First-principles data

At the PBEsol level, B-niobium pentoxide (under uniaxial strain of +1.6% in the [010] direction, other dimensions fixed) shows a mean distance to the nearest neighbour of 1.862 Å, a shortest distance from O to its first shell of neighbours of 1.802 Å and a longest distance from O to its first shell of neighbours of 2.206 Å.

According to PBEsol, a sheet of BaSb2Te4 has a mean distance to the nearest neighbour of 3.107 Å, a height between the outermost atoms of 11.62 Å, a lattice constant a of 4.378 Å and a mean distance from the Ba site to its 6 nearest neighbours of 3.400 Å.

According to PBE, GaAl2N3 (Cm) (+3.6% biaxial strain in (001), no Poisson relaxation) has a mean distance to the nearest neighbour of 1.951 Å, a shortest distance from Ga to its first shell of neighbours of 1.997 Å and a longest distance from Ga to its first shell of neighbours of 2.034 Å.

At the PBE+D3(BJ) level, SbInSeTe2 (R3m) (fixed SbGaSeTe2 cell) shows a mean distance to the nearest neighbour of 2.892 Å and a mean distance from the In site to its 6 nearest neighbours of 2.864 Å.

According to r2SCAN, tin monosulfide (Fm-3m) (fixed GeS cell) has a mean distance to the nearest neighbour of 2.695 Å and a mean distance from the Sn site to its 6 nearest neighbours of 2.695 Å.

According to PBEsol, La2YAlO6 (P4/mmm) (fixed La2ScAlO6 cell) has a mean distance to the nearest neighbour of 2.040 Å and a mean distance from the Y site to its 6 nearest neighbours of 2.014 Å.

At the PBEsol level, a sheet of ZrVS2Se2 shows a mean distance to the nearest neighbour of 2.448 Å, a height between the outermost atoms of 3.173 Å, a lattice constant a of 3.463 Å, a lattice constant b of 6.011 Å and a mean distance from the Zr site to its 6 nearest neighbours of 2.562 Å.

According to PBEsol, ordered Hf0.5Zr0.5O2 (Cm) (fixed HfTiO4 cell) has a mean distance to the nearest neighbour of 1.947 Å and a mean distance from the Zr site to its first shell of neighbours of 2.026 Å.

At the PBEsol level, AgNaClBr (P3m1) (on the lattice of AgCuClBr) shows a mean distance to the nearest neighbour of 2.440 Å and a mean distance from the Na site to its 4 nearest neighbours of 2.526 Å.

At the PBE+D3(BJ) level, 1T-PtSe2 (P-3m1) (+2% uniaxial strain along [0001], other dimensions held) shows a mean distance to the nearest neighbour of 2.529 Å, a shortest distance from Se to its first shell of neighbours of 2.529 Å and a longest distance from Se to its first shell of neighbours of 2.529 Å.

According to PBE, ordered Ge0.5Si0.5O2 (Cmmm) (sheared by +3% between the [010] and [100] axes) has a mean distance to the nearest neighbour of 1.824 Å, a shortest distance from Si to its first shell of neighbours of 1.809 Å and a longest distance from Si to its first shell of neighbours of 1.821 Å.

At the PBEsol level, In2GaP3 (P3m1) (under uniaxial strain of +1.5% in the [0001] direction, other dimensions fixed) shows a mean distance to the nearest neighbour of 2.460 Å, a shortest distance from P to its first shell of neighbours of 2.372 Å and a longest distance from P to its first shell of neighbours of 2.571 Å.

According to PBEsol, Cr3Hf2ZrN6 (Amm2) (sheared by +3% between the [010] and [100] axes) has a mean distance to the nearest neighbour of 2.080 Å, a shortest distance from Cr to its first shell of neighbours of 1.972 Å and a longest distance from Cr to its first shell of neighbours of 2.221 Å.

At the PBE level, Ni2AlFe (P4/mmm) (on the lattice of Ni2MnFe) shows a mean distance to the nearest neighbour of 2.521 Å and a mean distance from the Al site to its 12 nearest neighbours of 2.550 Å.

According to r2SCAN, Nb2Ti6Si7Ge (Pmmm) (sheared by +1.5% between the [100] and [010] axes) has a mean distance to the nearest neighbour of 2.596 Å, a shortest distance from Ti to its first shell of neighbours of 2.551 Å and a longest distance from Ti to its first shell of neighbours of 2.940 Å.

According to rVV10, graphite (carbon) (P63/mmc) (sheared by +3.38% between the [1-100] and [11-20] axes) has a mean distance to the nearest neighbour of 1.411 Å, a shortest distance from C to its first shell of neighbours of 1.411 Å and a longest distance from C to its first shell of neighbours of 1.442 Å.

At the rev-vdW-DF2 level, h-boron nitride (sheared by +5.4% between the [1-100] and [11-20] axes) shows a mean distance to the nearest neighbour of 1.431 Å, a shortest distance from B to its first shell of neighbours of 1.431 Å and a longest distance from B to its first shell of neighbours of 1.471 Å.

At the PBEsol level, Pd3Ni3GeSi2 (Pm) (under uniaxial strain of +3% in the [100] direction, other dimensions fixed) shows a mean distance to the nearest neighbour of 2.365 Å, a shortest distance from Ni to its first shell of neighbours of 2.295 Å and a longest distance from Ni to its first shell of neighbours of 2.871 Å.

At the PBE+D3(BJ) level, HfSnS4 (C2/m) (fixed TiSnS4 cell) shows a mean distance to the nearest neighbour of 2.520 Å and a mean distance from the Hf site to its 6 nearest neighbours of 2.532 Å.

At the PBEsol level, monoclinic GaAlO3 (C2/m) (-3% biaxial strain in the (001) plane, other dimensions held) shows a mean distance to the nearest neighbour of 1.785 Å, a shortest distance from O to its first shell of neighbours of 1.745 Å and a longest distance from O to its first shell of neighbours of 2.013 Å.

At the PBEsol level, ordered Mg0.5Zn0.5O (Cm) (+1.5% biaxial strain in (001), no Poisson relaxation) shows a mean distance to the nearest neighbour of 1.988 Å, a shortest distance from O to its first shell of neighbours of 1.982 Å and a longest distance from O to its first shell of neighbours of 2.014 Å.

At the PBE level, a sheet of antimony trisulfide (fixed Sb2Se3 cell) shows a mean distance to the nearest neighbour of 2.544 Å, a height between the outermost atoms of 5.097 Å and a mean distance from the S site to its first shell of neighbours of 2.801 Å.

According to PBEsol, D022 niobium trialuminide (sheared by +1.5% between the [110] and [001] axes) has a mean distance to the nearest neighbour of 2.701 Å, a shortest distance from Al to its first shell of neighbours of 2.699 Å and a longest distance from Al to its first shell of neighbours of 2.888 Å.

According to PBEsol, ordered Hf0.25Ti0.75O2 (P-42m) (fixed HfZr3O8 cell) has a mean distance to the nearest neighbour of 1.950 Å and a mean distance from the Ti site to its first shell of neighbours of 2.114 Å.

At the PBEsol level, In8P3As2Sb3 (Pm) (+3% biaxial strain in (100), no Poisson relaxation) shows a mean distance to the nearest neighbour of 2.661 Å, a shortest distance from In to its first shell of neighbours of 2.586 Å and a longest distance from In to its first shell of neighbours of 2.878 Å.

According to PBE, ordered Ge0.625Si0.375 (P3m1) (+3% biaxial strain in (0001), no Poisson relaxation) has a mean distance to the nearest neighbour of 2.473 Å, a shortest distance from Ge to its first shell of neighbours of 2.447 Å and a longest distance from Ge to its first shell of neighbours of 2.514 Å.

According to PBE, a sheet of Y2C2IBr (uniaxial strain of +3% in the sheet plane, transverse to the shortest primitive vector, no Poisson relaxation) has a mean distance to the nearest neighbour of 2.226 Å, a height between the outermost atoms of 6.706 Å, a shortest distance from Br to its first shell of neighbours of 2.907 Å and a longest distance from Br to its first shell of neighbours of 3.141 Å.

At the PBEsol level, InAlN2 (P3m1) (+2.25% uniaxial strain along [1-100], other dimensions held) shows a mean distance to the nearest neighbour of 1.963 Å, a shortest distance from Al to its first shell of neighbours of 1.876 Å and a longest distance from Al to its first shell of neighbours of 2.017 Å.

According to PBEsol, AuCu2Bi3 (P-3m1) (fixed AuCu2Sn3 cell) has a mean distance to the nearest neighbour of 2.628 Å and a mean distance from the Bi site to its 6 nearest neighbours of 2.744 Å.

At the LDA level, Ru2RhCo (P2/m) (+1.12% shear strain between [100] and [010]) shows a mean distance to the nearest neighbour of 2.578 Å, a shortest distance from Rh to its first shell of neighbours of 2.578 Å and a longest distance from Rh to its first shell of neighbours of 2.607 Å.

According to PBEsol, Zr3Fe4Sb2 (P-62m) (under uniaxial strain of +4.5% in the [11-20] direction, other dimensions fixed) has a mean distance to the nearest neighbour of 2.494 Å and a longest distance from Fe to its first shell of neighbours of 2.944 Å.

At the PBEsol level, TiTaRu2 (P4/mmm) (sheared by +1.5% between the [100] and [001] axes) shows a mean distance to the nearest neighbour of 2.647 Å, a shortest distance from Ru to its first shell of neighbours of 2.629 Å and a longest distance from Ru to its first shell of neighbours of 3.264 Å.